DFT results

| crystal | space group | case | method | remark | result |
|---|---|---|---|---|---|
| Ni9CeMg2 | R-3m, no. 166 | cobalt replacing nickel (CoNi) (site 1 of 3), 1 in 36 | SOGGA | doubtful | net spin magnetic moment per cell 6.274 μ_B |
| PtTa | Pmma, no. 51 | neutral missing platinum atom (VPt) (site 1 of 2), 24-atom cell | r²SCAN+SOC | - | mean density of states in a window of roughly ±0.4 eV centred on E_F 0.550 states/eV per atom |
| ordered Sn0.25Si0.75STe | P1, no. 1 | - | r²SCAN+D3(BJ) | - | theoretical electronic band gap 1.5 eV |
| CuPt4 | R-3m, no. 166 | (10-11) surface plane, 4.7 Å film | r2SCAN | doubtful: the cells may differ in a second way, such as a distortion that only some of them made, so their differences needn't come from the stated change | mean density of states in a window of roughly ±0.2 eV centred on E_F 1.244 states/eV per atom |
| Hg2Zn2SeTe3 | Pm | neutral Hg vacancy (site 4 of 4), 32-atom cell | HSE06 | - | theoretical energy gap between occupied and unoccupied states 0.000 eV |
| TlBeBr3 | C2/m, no. 12 | (001) surface plane, 5.4 Å film | GAM | - | conduction band minimum below the vacuum level 2.7 eV |
| Rb2Mn3Se4 | Ibam | neutral Mn vacancy (site 1 of 2), 36-atom cell | PBEsol+DMFT | not the ground state | largest persistent d-electron local moment in the paramagnet 4.752 μ_B; max. instantaneous d moment 4.780 μ_B |
| Mo3NbS4Se4 | Pmm2, no. 25 | tellurium replacing selenium (TeSe) (next to 3 Mo), 1 in 8 | MS-PBEl | doubtful: it includes the strain energy of another functional's geometry | substitution energy E_sub 0.5 eV |
| ordered In0.5Ga0.5Se0.25Te0.75 | P3m1, no. 156 | - | rev-vdW-DF2 | - | theoretical energy gap between occupied and unoccupied states 0.156 eV |
| ZnC | P-3m1 | - | HISS | - | mean density of states in a window of roughly ±0.4 eV centred on E_F 0.112 states/eV per atom |
| La3RhIn4 | Im-3m | - | r2SCAN | - | volume 28 Å³/atom |
| GaV4Ge | P4/mmm, no. 123 | (101) surface plane, 11.7 Å film | PBEsol | - | surface energy 2.8 J/m² |
| PdYMg | Pnma, no. 62 | (001) surface plane, 4.3 Å film | r2SCAN | - | mean NN distance 2.688 Å; slab thickness between the outermost nuclei 2.592 Å; closest atom–atom distance 2.650 Å |
| Sn2Cu | Fm-3m, no. 225 | (111) surface plane, 14.8 Å film | r²SCAN+SOC | - | surface energy 0.5 J/m² |
| NiCa6As2 | P-62m, no. 189 | (10-10) surface plane, 13.6 Å film | HISS | doubtful: it includes the strain energy of another functional's geometry | surface energy 0.4 J/m² |
| Ba2Se3 | P-1, no. 2 | - | PBEsol | - | theoretical electronic band gap 1.2 eV |